- CaMg3 in Fm-3m: PBEsol N(E) within ~0.4 eV of E_F 0.534 states/eV per atom
- Rh2Bi in Fm-3m: PBEsol N(E) within ~0.4 eV of E_F 0.498 states/eV per atom
- Ru8CuAl7 intermetallic in #139, Zn_Al defect (site 2 of 3), 1 in 14: optB86b-vdW N(E) within ~0.4 eV of E_F 0.865 states/eV per atom
- lautite (CuAsS) in #62, Zn_Cu defect, 12.5% Zn: LAK N(E) within ~0.4 eV of E_F 0.098 states/eV per atom
- CuZnSe2 in R3m, In substituting for Cu, 1 in 7: WC N(E) within ~0.4 eV of E_F 0.433 states/eV per atom
- molybdenum phosphide MoP in #156, P_Mo (q = 0) defect, 36-atom cell: PBE N(E) within ~0.4 eV of E_F 0.425 states/eV per atom
- Ni2GaAl in P4/mmm: PBEsol N(E) within ~0.4 eV of E_F 0.450 states/eV per atom
- Mg3PdCu8 in P-4m2: PBE N(E) within ~0.4 eV of E_F 0.327 states/eV per atom